Computed values

Crystal	Symmetry	System	Method	Remark	Result
a-HfO2 (6.7 OH/nm²)	-	MoO2Cl2 adsorbed on a full inhibitor layer of trimethoxy(propyl)silane (bound by Si(nPr)(OMe)3 + H* → SiC5H13O2* + CH4O; 2.5 per nm²), less one molecule per cell,, 1.19 nm² cell	transition-state theory on r2SCAN+rVV10	not checked against measurements; one patch of a glass that a learned potential made; with estimated vibrations	Arrhenius activation energy of molecular desorption at 400 °C 1.52 eV; log10 A (s⁻¹), molecular desorption, 400 °C 17.2; 250 °C rate constant for desorption as the intact molecule, as log10(k/s⁻¹) 2.5; 400 °C rate constant for desorption as the intact molecule, as log10(k/s⁻¹) 5.8; 550 °C rate constant for desorption as the intact molecule, as log10(k/s⁻¹) 7.9
the gas-phase protolysis AlH(CH3)2 + HI → AlH(CH3)I + CH4	-	-	PW6B95-D3(BJ)//ωB97X-D3(BJ)	the same calculation in ωB97M-V missed its lab check on activation energies	activation enthalpy ΔH‡ at 298 K for the singlet pathway from isolated reactants -1.5 kJ/mol
interface between SiO2 and Si(111)	-	Si dangling bond (backed by three Si, a centre of the Pb family) near the interface, 0.9 Å into the Si from interface 2	HISS	one site in one model; shallow levels aren't counted	thermodynamically stable charge state with the Fermi level at the Si valence band maximum 1 e; equilibrium charge state at E_F = E_C in Si -1 e
WSi2	I4/mmm	off-center Cl on W's site	LAK + defect scattering theory	not checked against measurements; only the initial slope, as a whole at.% may add far less	orientationally averaged specific residual resistivity (dilute limit) 91.9 μΩ cm per at.%
solid Al(C4H10NO)(tBu)2 (C4H10NO has SMILES CNCCC[O-])	-	molecular crystal, space group Pbcn, 8 formula units per primitive cell, hypothetical packing copied from the Ga analogue	rev-vdW-DF2	this method missed its lab check on differences between like compounds; this functional's sublimation energies depend on the pseudopotentials	static sublimation energy without vibrational contributions 117.3 kJ/mol; Δ_subH at 298 K (approximated by static Δ_subE − 2RT) 112.3 kJ/mol; energy cost of breaking up the lattice into free molecules without geometry relaxation 129.5 kJ/mol; intramolecular energy change on going from the crystal conformation to the relaxed gas-phase conformation -12.2 kJ/mol
otherwise H-covered Ge(110)	-	band of the wag of SiH2 bonded to C and Ge (mixed with the rock of CH3 bonded to Si; Si-C stretch of CH3 bonded to Si; one mode per cell) at the reacting site after the step SiH3CH3(g) → SiH2CH3* + H* (at two bonded surface atoms (bare Ge and bare Ge)), 1.4 nm² cell	rev-vdW-DF2	not checked against measurements; the product may have lower forms	out-of-plane IR intensity per cell 8.7 km/mol
diamond cubic silicon	-	Hf_i, net spin 3 μB at charge +1 and 2 μB at charge 0	r2SCAN + one-dimensional multiphonon theory with HSE06 coupling	the spin is unsure; from an extrapolated curve; other routes probably dominate; such values missed their lab check badly, and real capture can be far faster	direct nonradiative multiphonon electron capture cross section at T = 300 K, initial charge state +1 2e-14 cm²
gaseous TaF5(SMe2)	-	name: (dimethyl sulfide)pentafluorotantalum	binary-encounter-Bethe (BEB) theory on Hartree-Fock orbitals with an ωB97M-V threshold	not checked against measurements; Hartree-Fock's electronic state may differ from DFT's	total ionisation cross section σ_ion for 12 eV electrons 0.181 Å²; total ionisation cross section σ_ion for 15 eV electrons 0.658 Å²; total ionisation cross section σ_ion for 20 eV electrons 2.63 Å²; total ionisation cross section σ_ion for 30 eV electrons 7.70 Å²; total ionisation cross section σ_ion for 50 eV electrons 12.9 Å²; total ionisation cross section σ_ion for 70 eV electrons 14.9 Å²
Al0.67Sc0.33N, layered hexagonal, buckling suppressed by constraint, Y dopant on 8.33% of cation sites	-	stress-free, one quasi-random Al28Sc16Y4N48 cell	r2SCAN	not checked against measurements	unit-cell dimension a 3.492 Å; unit-cell parameter c 4.384 Å
P at the symmetric (10-11)[1-210] tilt GB in Ru (hcp)	-	substituting for Ru, 1.52 solute atoms per nm²	r2SCAN	-	d_min(P-Ru) 2.45 Å; QTAIM (Bader) atomic charge of the P solute -0.37 e; expansion normal to the boundary relative to the clean boundary -0.04 Å
Rh(CH2CHCH2)3/O3 thermal ALD process for Rh on Rh(111)	-	doses: 10 Pa for 2 s then 100 Pa for 10 s, with 5 s purges	a mean-field microkinetic model on r2SCAN+rVV10//rev-vdW-DF2 (worse than guessing on published processes)	this model missed its lab check; depends on steps whose barriers are unknown; the model has no sink for the precursor's carbon, so any that stays limits growth; the slab's lower magnetic state isn't used; no growth of Rh, with solid RhO2 favoured; that may be false, as this functional puts deposition too far uphill	net per-cycle Rh growth at 100 °C 0.00 atoms/nm²
hafnon (hafnium silicate)	-	Ru_Hf, with the pure elements as reservoirs	r2SCAN with HSE06 band edges	not checked against measurements	formation energy with the Fermi level at midgap 10.48 eV; equilibrium charge state for a mid-gap Fermi level -1 e
(Y, V) co-doped monoclinic ZrO2 (P21/c) with 9.38% Y and 9.38% V on the cation sites	-	stress-free, one quasi-random Zr26Y3V3O64 cell	LDA	-	mean static relative permittivity at constant strain 23.1; smallest principal component of the clamped static dielectric tensor 18.5; intermediate principal static κ at fixed strain 24.6; highest principal static relative permittivity at constant strain 26.1
reaction Cu(hfac)(cod)* + H* → Cu(cod)* + Hhfac* on Al-terminated θ-CuAl2(001)	-	Hhfac: hexafluoroacetylacetone (enol), cod: 1,5-cyclooctadiene, hfac: hexafluoroacetylacetonate	harmonic transition-state theory on rev-vdW-DF2	this method missed its lab check on barriers; the barrier may be far too high, as the path may not begin at the reactant's lowest pose; only an estimate, as no saddle converged	log10 of the reverse rate constant in s⁻¹ at 300 °C, per site at unit coverages 1.5
YAl3N4	Cm	Ni on Y's site, an ordered alloy	r2SCAN	-	number of unpaired electrons (q = +4) 1; number of unpaired electrons (q = +3) 0.0; number of unpaired electrons (q = +2) 1; number of unpaired electrons (q = +1) 2; number of unpaired electrons (q = 0) 3; number of unpaired electrons (q = -1) 2
IGZO (InGaZnO4)	P2/m	(V_O + Si_Ga) complex, with its cations ordered, on the O site with 1 Ga + 3 In neighbours at a mean 2.15 Å, net spin 1 μB at charge +2 and 0 μB at charge +1, in a metastable form at charge +1	HISS	one charge is never the lowest (negative U); the pair isn't bound at some charges; such values missed their lab check	reorganisation energy λ for q = +2, starting at the q = +1 equilibrium geometry 1.16 eV; S_HR in charge state +2, from the geometry of charge state +1 48; effective phonon energy ħΩ in charge state +2, along the +2/+1 configuration coordinate 20 meV; reorganisation energy λ for q = +1, starting at the q = +2 equilibrium geometry 0.83 eV; S_HR in charge state +1, from the geometry of charge state +2 31; effective phonon energy ħΩ in charge state +1, along the +2/+1 configuration coordinate 21 meV
gaseous WOI2⁻	-	anion of: diiodooxotungsten	ωB97M-V//ωB97X-D3(BJ)	-	multiplicity of the electronic ground state 2
2H-molybdenum diselenide	P6_3/mmc	B_Mo	r2SCAN+rVV10	-	net atomic charge of B from Bader analysis, defect charge state +1 0.75 e; net atomic charge of B from Bader analysis, defect charge state -2 0.79 e
clean TiN(100)	-	reaction TiCl4 → TiCl3* + Cl* at a full inhibitor layer of butanethiol (bound by BuSH → C4H9S* + ½ H2; 5.6 per nm²), 1.78 nm² cell, gas at 10 Pa	transition-state theory on r2SCAN+rVV10	not checked against measurements; from a constrained structure, not a true saddle; other bonds change too; the inhibitors move aside, over an unknown barrier; the reference layer relaxed to a lower form; the top may be a constrained point on the way into the layer; with estimated vibrations	lg(k_rev/s⁻¹), T = 250 °C -0.9
gaseous C2H5Br	-	name: bromoethane	B2GP-PLYP-D3(BJ)//ωB97X-D3(BJ)	-	VIE 10.21 eV; IE_ad 10.13 eV
the reaction CH3NHCH2CH* → CH3NHCH2C* + H* on Ni(111)	-	-	RPBE//rev-vdW-DF2	-	energy barrier for the surface reaction from the adsorbed initial state 0.44 eV
quartz (silica)	P3_221	(C_Si + Al_Si) complex, charge -1, C1 symmetry, local vibrational mode: the 2nd highest of 5, in a phonon gap	HSE06 at r2SCAN's lattice	its lab check passed, but had no case like this	harm. freq. 990 cm⁻¹
reaction in which HF cleaves the Ti–N bond of Ti(OH)3-NH2, a model fragment of an oxidised titanium nitride surface, in an aqueous medium	-	3 further explicit waters, etchant at 1 mol/L, a path on which the metal first binds the new group	LC-ωPBE-D3(BJ)/SMD//B3LYP-D4	this method missed its lab check; includes the metal's uptake of water; the metal may hold too few waters	relative Gibbs energy of the pre-reactive complex (25 °C, separated reactants as zero) -8.4 kJ/mol; free energy of the Ti–F bond-forming transition state TS1 relative to the isolated reactants at 25 °C 16.3 kJ/mol; relative Gibbs energy ΔG of the intermediate (bond uncleaved, incoming non-water group bound to the metal, 25 °C, separated reactants as zero) -42.5 kJ/mol; G_rel(TS2) at 25 °C (Ti–N bond rupture, isolated reactants = 0) -6.1 kJ/mol; G(product complex) − G(separated reactants) at 25 °C -44.3 kJ/mol
gas-phase reaction Sb(NEt2)3 → Sb(NHEt)(NEt2)2 + C2H4	-	-	r2SCAN-D4//PBE0-D3(BJ)	not checked against measurements	ΔH‡ (298 K), one step 245.1 kJ/mol